Simulation summary

rutile TiO2 (space group P42/mnm), interstitial H, charge 0, spin 1/2, about C1 symmetry, nucleus: Ti with 6 O at 1.97 to 2.12 Å, with the most spin
functional: PBEsol on HSE06 geometries
remark: hardly checked against measurements for such a metal; much of the isotropic part may be the PAW potential's error; the orbital term is left out, and may be large
⁴⁷Ti isotropic hyperfine coupling constant: 13.9 MHz